First-principles data

At the GGA-PBEsol level, tetragonal HfZr$_2$TiO$_8$ in I$\bar{4}$ (remark: doubtful: the cell and its end members may not have kept one structure) shows an alloy formation enthalpy from the I41/a parent compounds HfZrO$_4$ and ZrTiO$_4$ of 3.401 meV/atom.